crystal	system	theory	remark	first-neighbour distance of the Rh atom [Å]
interstitial Rh in amorphous La<sub>2</sub>O<sub>3</sub>	net charge +3, mean of per-cell minimum-energy sites	r²SCAN	this method missed its lab check; a learned potential made the glass	1.90
interstitial Rh in amorphous TeO<sub>2</sub>	net charge +1, mean of per-cell minimum-energy sites	r²SCAN	this method missed its lab check; a learned potential made the glass	2.00
extra Rh atom in OSG (SiCOH) in which one quarter of the bridges are CH<sub>2</sub>	net charge +2, mean of per-cell minimum-energy sites	r²SCAN	this method missed its lab check; the glass is a bond-switching model	1.99
interstitial Rh in amorphous MgAl<sub>2</sub>O<sub>4</sub>	net charge +2, mean of per-cell minimum-energy sites	r²SCAN	this method missed its lab check; a learned potential made the glass	2.02